Simulation summary

Crystal & System & Theory & Ru–H distance in the transition state, breaking bond [angstrom] & Magnitude of the imaginary vibrational wavenumber at the saddle point, slab kept rigid [cm-1] & net Bader charge of the adsorbate at the transition state [e] & Zero-point energy correction to the forward activation energy [eV] \\
\hline
loss of one H atom from adsorbed RuH2(PF3)4 to the Ru(0001) surface, leaving RuH(PF3)4* and H*, at an oxygen precoverage of 7.5 atoms per nm² & lateral cell area: 1.59 nm² & rev-vdW-DF2 & 2.73 & 494 & -0.30 & 0.02 \\